DFT results

HfZrO4 (Pc), interstitial O, polar orthorhombic phase, Hf and Zr in alternate (001) planes, charge -1, spin 1/2, about C1 symmetry, nucleus: O with 2 Hf at 2.02 to 2.10 Å and 1 Zr at 2.24 Å, 3.92 Å from the atom with the most spin by HSE06 hybrid DFT (remark: this charge is never the stable one) → isotropic ¹⁷O hyperfine coupling a -2.14 MHz, axial ¹⁷O hyperfine coupling b (A∥ = a + 2b) -3.10 MHz, quadrupole coupling eQVzz/h of ¹⁷O 2.04 MHz, field-gradient asymmetry η 0.24, net spin on the atom (in its Voronoi cell) 0.016 electrons, net p spin on the atom (in its PAW sphere) 0.014 electrons
α-quartz SiO2 (No. 154), iron on the silicon site, charge -2, spin 2, about C2 symmetry, nucleus: O with 2 Si at 1.59 to 1.63 Å, 4.44 Å from the atom with the most spin, mean of 2 alike by r²SCAN on HSE06 geometries (remark: in a test radical the isotropic part was over 25% off the all-electron value) → isotropic ¹⁷O hyperfine coupling a -1.02 MHz, axial ¹⁷O hyperfine coupling b (A∥ = a + 2b) -0.16 MHz
alpha-Al2O3, complex formed by nitrogen on the oxygen site and nitrogen on the oxygen site, charge +1, spin 1/2, about C1 symmetry, nucleus: O with 4 Al at 1.83 to 2.03 Å, 2.87 Å from the atom with the most spin by r²SCAN on HSE06 geometries (remark: in a test radical the isotropic part was over 25% off the all-electron value) → isotropic ¹⁷O hyperfine coupling a -7.31 MHz, axial ¹⁷O hyperfine coupling b (A∥ = a + 2b) -3.23 MHz
rutile (TiO2), magnesium on the titanium site, charge -1, spin 1/2, about Cs symmetry, nucleus: O with 3 Ti at 1.93 to 1.99 Å, 2.72 Å from the atom with the most spin, mean of 2 alike by HSE06 hybrid DFT (remark: this charge is never the stable one) → isotropic ¹⁷O hyperfine coupling a -7.65 MHz, axial ¹⁷O hyperfine coupling b (A∥ = a + 2b) -5.45 MHz, quadrupole coupling eQVzz/h of ¹⁷O 1.87 MHz, field-gradient asymmetry η 0.82, net spin on the atom (in its Voronoi cell) 0.030 electrons, net s spin on the atom (in its PAW sphere) 0.001 electrons
monoclinic ZrO2 (P21/c), Si on Zr's site, charge +1, spin 1/2, about C1 symmetry, nucleus: O with 3 Zr at 2.07 to 2.18 Å and 1 O at 2.38 Å, 2.38 Å from the atom with the most spin by r²SCAN on HSE06 geometries (remark: in a test radical the isotropic part was over 25% off the all-electron value) → isotropic ¹⁷O hyperfine coupling a -41.3 MHz, axial ¹⁷O hyperfine coupling b (A∥ = a + 2b) -30.0 MHz
InGaZnO4 (No. 10), nitrogen on the oxygen site, Ga and Zn ordered in rows, charge +1, spin 1, on the O site with 2 Ga and 2 Zn at a mean 1.99 Å, about Cs symmetry, nucleus: O with 2 Ga at 1.88 to 1.94 Å and 1 Zn at 2.05 Å, 2.83 Å from the atom with the most spin, mean of 2 alike by r²SCAN on HSE06 geometries (remark: this charge is never the stable one; in a test radical the isotropic part was over 25% off the all-electron value) → isotropic ¹⁷O hyperfine coupling a -7.21 MHz, axial ¹⁷O hyperfine coupling b (A∥ = a + 2b) -5.47 MHz
monoclinic HfO2 (No. 14), complex formed by magnesium on the hafnium site and an oxygen monovacancy, charge -1, spin 1/2, on the O site with 3 Hf at a mean 2.08 Å, about C1 symmetry, nucleus: O with 3 Hf at 2.05 to 2.11 Å, 2.11 Å from the atom with the most spin by DD-PBE0 on HSE06 geometries → isotropic ¹⁷O hyperfine coupling a -6.95 MHz, axial ¹⁷O hyperfine coupling b (A∥ = a + 2b) -3.57 MHz, quadrupole coupling eQVzz/h of ¹⁷O -1.21 MHz, net spin on the atom (in its Voronoi cell) 0.056 electrons
Si2N2O (No. 36), nitrogen–silicon divacancy, charge +1, spin 1, about C1 symmetry, nucleus: O with 2 Si at 1.61 to 1.65 Å, 6.53 Å from the atom with the most spin by PBEsol on HSE06 geometries → isotropic ¹⁷O hyperfine coupling a -7.79 MHz, axial ¹⁷O hyperfine coupling b (A∥ = a + 2b) -1.96 MHz, quadrupole coupling eQVzz/h of ¹⁷O -5.37 MHz, net spin on the atom (in its Voronoi cell) 0.024 electrons
B4 ZnO, complex formed by copper on the zinc site and fluorine on the oxygen site, charge +1, spin 1/2, about Cs symmetry, nucleus: O with 1 Cu at 1.87 Å and 3 Zn at 1.97 to 2.01 Å, 1.87 Å from the atom with the most spin, mean of 2 alike by PBEsol on HSE06 geometries → isotropic ¹⁷O hyperfine coupling a -8.40 MHz, axial ¹⁷O hyperfine coupling b (A∥ = a + 2b) -15.6 MHz, quadrupole coupling eQVzz/h of ¹⁷O -1.55 MHz, net spin on the atom (in its Voronoi cell) 0.094 electrons
rutile SnO2, nitrogen on the oxygen site, charge 0, spin 1/2, about C2v symmetry, nucleus: O with 3 Sn at 2.05 to 2.08 Å, 3.21 Å from the atom with the most spin, mean of 2 alike by PBEsol on HSE06 geometries → isotropic ¹⁷O hyperfine coupling a 2.08 MHz, axial ¹⁷O hyperfine coupling b (A∥ = a + 2b) 0.23 MHz, quadrupole coupling eQVzz/h of ¹⁷O 6.34 MHz, net spin on the atom (in its Voronoi cell) -0.003 electrons
zircon-type HfSiO4, complex formed by a hafnium monovacancy and hydrogen in an interstitial position, charge 0, spin 1/2, about C1 symmetry, nucleus: O with 1 Si at 1.63 Å and 2 Hf at 2.11 to 2.29 Å, 2.82 Å from the atom with the most spin by r²SCAN on HSE06 geometries (remark: this charge is never the stable one; in a test radical the isotropic part was over 25% off the all-electron value) → isotropic ¹⁷O hyperfine coupling a -5.27 MHz, axial ¹⁷O hyperfine coupling b (A∥ = a + 2b) -5.29 MHz
MgO (No. 225), magnesium divacancy, charge -2, spin 1, about D2h symmetry, nucleus: O with 4 Mg at 2.04 to 2.11 Å, with the most spin, mean of 2 alike by PBEsol on HSE06 geometries → isotropic ¹⁷O hyperfine coupling a -11.7 MHz, axial ¹⁷O hyperfine coupling b (A∥ = a + 2b) -43.2 MHz, quadrupole coupling eQVzz/h of ¹⁷O -10.3 MHz, net spin on the atom (in its Voronoi cell) 0.588 electrons